A neutral missing Ta atom (v$_{Ta}$) in Ta$_{2}$Pd (Fmmm) (27-site supercell) was studied in r²SCAN-L, where its density of states within about 0.4 eV of the Fermi energy equals 0.783 states/eV per atom.

Within HSE, a neutral O interstitial in BaMg2AgIn (I4mm) (45-atom cell) is found to have a density of states within about 0.4 eV of the Fermi energy of 0.572 states/eV per atom.

Sr$_{2}$Si$_{2}$S$_{3}$O$_{3}$ (Fmmm) was studied in DFT-LDA, where its density of states within about 0.4 eV of the Fermi energy equals 0.197 states/eV per atom.

Within DFT-LDA, Pb substituting for In in InFeF3 (Pm-3m) (1 in 8) is found to have a density of states within about 0.4 eV of the Fermi energy of 0.724 states/eV per atom, a spin polarisation of the electronic states near the Fermi level of -99.42 %, a total magnetic moment per cell of 31 μ_B and a largest local magnetic moment (spin contribution) of 3.547 μ_B.

Within GGA-PBEsol, Nb$_{5}$Ge$_{2}$Sb (I4/mcm) (remark: doubtful: it relaxed to a cell whose proportions differ from the given one's by over 8%) is found to have a density of states within about 0.4 eV of the Fermi energy of 0.572 states/eV per atom.

S replacing O (S$_{O}$) in rhombohedral LaCuO$_{3}$ (1 out of 24) was studied in r²SCAN, where its density of states within about 0.4 eV of the Fermi energy equals 0.249 states/eV per atom.

A neutral missing Cu atom (v$_{Cu}$) in Cu$_{3}$AsS$_{4}$ (P$\bar{4}$3m) (32-site supercell) was studied in DFT-LDA, where its density of states within about 0.4 eV of the Fermi energy equals 0.460 states/eV per atom.

Within r²SCAN, the neutral S self-interstitial (S$_{i}$) in Y$_{3}$SeS$_{2}$ (P$\bar{3}$m1) (24-site supercell) is found to have a density of states within about 0.4 eV of the Fermi energy of 0.407 states/eV per atom.

Within r²SCAN+SOC, a neutral Cu-on-Rh antisite (Cu$_{Rh}$) (next to 4 Al and 4 Cu) in Rh$_{5}$CuAl$_{4}$ (P4/mmm) (40-site supercell) is found to have a density of states within about 0.4 eV of the Fermi energy of 0.278 states/eV per atom.

Sc replacing Ti (Sc$_{Ti}$) in TiRuPtAl (P4mm) (1 out of 8) was studied in DFT-LDA, where its density of states within about 0.4 eV of the Fermi energy equals 0.533 states/eV per atom.

Within GGA-PBEsol, Pb replacing In (Pb$_{In}$) in ScInMnSe$_{3}$ (Cmcm) (1 out of 6) (remark: not the ground state) is found to have a density of states within about 0.4 eV of the Fermi energy of 0.331 states/eV per atom, a spin polarisation of the electronic states near the Fermi level of -42.42 %, a total magnetic moment per cell of 27.59 μ_B and a largest local magnetic moment (spin contribution) of 3.827 μ_B.

Gd replacing Y (Gd$_{Y}$) in LaYP$_{2}$ (P4/mmm) (1 out of 8) was studied in HSE, where its density of states within about 0.4 eV of the Fermi energy equals 0.056 states/eV per atom, its spin polarisation of the electronic states near the Fermi level equals 3.33 %, its total magnetic moment per cell equals 7.001 μ_B and its largest local magnetic moment (spin contribution) equals 7.067 μ_B.

Zn replacing Ga (Zn$_{Ga}$) (site 2 of 3) in Y$_{2}$IrPd$_{3}$Ga$_{4}$ (P$\bar{4}$m2) (1 out of 12) was studied in r²SCAN, where its density of states within about 0.4 eV of the Fermi energy equals 0.514 states/eV per atom.

Ba$_{2}$Ag (P31m) was studied in DFT-LDA, where its density of states within about 0.4 eV of the Fermi energy equals 1.072 states/eV per atom.

Within HSE, HgGeTe (P3m1) is found to have a density of states within about 0.4 eV of the Fermi energy of 0.107 states/eV per atom.

A neutral Ge-on-Au antisite (Ge$_{Au}$) (site 4 of 7) in Au$_{14}$CuGe (Amm2) (32-site supercell) was studied in DFT-LDA, where its density of states within about 0.4 eV of the Fermi energy equals 0.324 states/eV per atom.

Within r²SCAN+rVV10, a neutral missing Mo atom (Va$_{Mo}$) in VRuMo$_{2}$O$_{10}$ (P4) (28-site supercell) is found to have a density of states within about 0.4 eV of the Fermi energy of 0.155 states/eV per atom, a spin polarisation of the electronic states near the Fermi level of 59.42 %, a total magnetic moment per cell of 1.983 μ_B and a largest local magnetic moment (spin contribution) of 0.367 μ_B.

Within GGA-PBEsol, VW$_{5}$Mo$_{6}$ (Immm) is found to have a density of states within about 0.4 eV of the Fermi energy of 0.519 states/eV per atom, a Voigt–Reuss–Hill shear modulus of 136.7 GPa, an aggregate Young's modulus Y (VRH) of 354.9 GPa, a Poisson's ratio ν$_{H}$ in the Hill approximation of 0.298, an isotropic aggregate V$_{P}$ of 5.826 km/s and a shear sound speed (polycrystalline) of 3.125 km/s.

A neutral Ga-on-Au antisite (Ga$_{Au}$) (5-fold site) in Ba$_{2}$Au$_{3}$AgGa$_{4}$ (P$\bar{4}$m2) (30-site supercell) was studied in r²SCAN, where its density of states within about 0.4 eV of the Fermi energy equals 0.490 states/eV per atom.

Within r²SCAN, In replacing Ti (In$_{Ti}$) in β-Ti$_{3}$Au (1 out of 24) is found to have a density of states within about 0.4 eV of the Fermi energy of 1.012 states/eV per atom.

Within SOGGA11, U$_{4}$B$_{3}$C$_{5}$ (Pmm2) is found to have a density of states within about 0.4 eV of the Fermi energy of 1.045 states/eV per atom.

MoVS2Se2 (P-6m2) was studied in DFT-LDA, where its density of states within about 0.4 eV of the Fermi energy equals 0.512 states/eV per atom, its spin polarisation of the electronic states near the Fermi level equals -6.01 % and its largest local magnetic moment (spin contribution) equals 0.423 μ_B.

Within GGA-PBEsol, Au replacing Cu (Au$_{Cu}$) in MgCuIn$_{4}$ (I4/mcm) (1 out of 4) is found to have a density of states within about 0.4 eV of the Fermi energy of 0.300 states/eV per atom.

Within r²SCAN, MgGa$_{3}$ (Pm$\bar{3}$m) (remark: doubtful) is found to have a density of states within about 0.4 eV of the Fermi energy of 0.387 states/eV per atom.